Simulation summary

Formula; Symmetry; Case; Method; Remark; Result
O vacancy with added H near the interface of La-doped HfO2/SiO2 on Si(001); -; 0.2 Å into the amorphous HfO2 from interface 2, the first interface of SiO2 with HfO2; HSE06; one site in one model; "net spin polarization N↑ − N↓ in charge state +1 0.00 μ_B; minimum bond length at the H atom (H–Si bond), charge state +1 1.487 Å; IAO atomic charge of H for the defect in charge state +1 -0.17 e"
gaseous BH(NH3); -; name: amminehydridoboron; ωB97M-V//ωB97X-D3(BJ); "not checked against measurements; the ion is at best metastable"; VDE of the anionic complex of weakly interacting fragments 0.43 eV
gaseous ZrCl2⁻; -; doublet, anion of: zirconium dichloride; ωB97X-D3(BJ); -; "Hirshfeld charge on Zr -0.25 e; q_Hirshfeld per Cl atom -0.38 e; integrated spin density on the Zr atom (Hirshfeld partitioning) 0.99; Hirshfeld spin population per Cl atom 0.01"
cobalt disilicide; Fm-3m, cubic; randomly placed Si atoms on Co sites, mean over directions with stationary atoms, defect-to-lattice-site ratio 12.1:100, or 36% of the cobalt positions; LDA + Kubo-Greenwood on PBEsol geometries; "not checked against measurements; a cell changed shape, which a film might not allow"; "residual resistivity ρ0 130 μΩ-cm; ρ_res/c (c = defect concentration) 11 μΩ cm per % of sites"